Calculated properties

compound	space group	theory	result
intermetallic Zr5Cr	#65	r²SCAN	lattice constant a 4.916 Å; lattice constant b 15.14 Å
Sr3Ga3Ge2TaO14	#150	r²SCAN	energy of formation -2.60 eV per atom